Simulation summary

compound, symmetry, theory, remark, highest phonon wavenumber at q = 0 (without LO–TO splitting) [cm^-1]
MgZr3C, Pm-3m, DFT (LDA), without LO-TO splitting, 594